According to GGA-PBE, InAl2P2Sb (I-4m2) has a heat of formation of -0.3 eV/atom. According to DFT-LDA, Ca4Se3O (Pm-3m) has a heat of formation of -2.2 eV/atom. According to rSCAN, InB3P4 (P-4m2) (remark: doubtful: it includes the strain energy of another functional's geometry) has a heat of formation of -0.2 eV/atom. According to PET-OMAD-S (machine-learned potential), Cu3TaTe4 (P-43m) has a heat of formation of -0.2 eV/atom. At the GGA-PBEsol level, Ga2AlPSb2 (I-4m2) shows a heat of formation of -0.1 eV/atom. At the GGA-PBEsol level, RuCoSi2 (P4/mmm) shows a heat of formation of -0.6 eV/atom. At the GGA-PBEsol level, MoTaW2 (P4/mmm) shows a heat of formation of -0.1 eV/atom. According to rev-vdW-DF2, LiGa2Sn (Fm-3m) has a heat of formation of -0.1 eV/atom.